First-principles data

1. MnCN2 (Pnnm): r2SCAN meta-GGA max. AM spin splitting 0.28 eV, average altermagnetic spin splitting 0.068 eV, energy by which the lowest altermagnetic ordering is favored over its best non-AM competitor 7.4 meV per magnetic atom
2. ikaite (CaCO3·6H2O): an optimally tuned hybrid (PBE-based) theoretical E_g,dir − E_g,fund (OT hybrid functional) 0.00 eV, tuned short-range exact-exchange admixture 41.7 %, spatial spread of the Wannier orbital on which the hybrid functional is tuned 3.16 Å²
3. CsLuOF2 (P4/mmm): r²SCAN+rVV10 magnetic moment per atom 0.00 Bohr magnetons per atom
4. Rb2ZnFe2S4 (P4_2/nnm): HSE06 hybrid DFT theoretical bandgap energy 2.52 eV
5. VPS3 (R-3): r²SCAN linear response, mean field Néel temperature in the mean-field approximation (linear response) 900 K
6. AsF3 (Pnma): PBE+D3 magnetic moment per atom 0.00 Bohr magnetons per atom
7. RaLu2O4 (Cmcm): r2SCAN meta-GGA magnetic moment per atom 0.00 Bohr magnetons per atom
8. TiVB3 (Pmma): r2SCAN meta-GGA crystallographic density D_x 5.02 g/cm^3, energy relative to the most stable decomposition products 19 meV per atom, atomisation energy per atom 6.60 eV/atom, DOS at E_F 0.19 per eV per atom